DFT results

As4BaCaMn4 [Pm, no. 6] (-1% isotropic strain within the (001) plane) was studied in HSE06, where its calculated electronic band gap equals 0.0 eV.

ordered AlAs0.25Sb0.75 [Pmm2, no. 25] was studied in PBEsol, where its calculated electronic band gap equals 0.7 eV.